DFT results

PBEsol+D3(BJ) run on Al3In3P2As3Sb in No. 25 (remark: doubtful: it includes the strain energy of another functional's geometry) finished: excess enthalpy over a mechanical mixture of Pmm2 In6P2As3Sb and Pmm2 Al6P2As3Sb = 10.58 meV atom⁻¹